Calculated properties

| Formula | System | Functional | Effective coordination number of Ag | Average length of bonds to Ag [angstrom] | Effective coordination number of Hf | Average length of bonds to Hf [angstrom] | Effective coordination number of O | Average length of bonds to O [angstrom] |
|---|---|---|---|---|---|---|---|---|
| Ag-doped monoclinic HfO2 (P21/c) with Ag on 6.25% of cation sites and charge-compensating vacancies on 4.69% of O sites | cell and ions relaxed to zero stress, single Hf30Ag2O61 SQS cell | r²SCAN+rVV10 | 3.5 | 2.261 | 6.5 | 2.116 | 3.3 | 2.119 |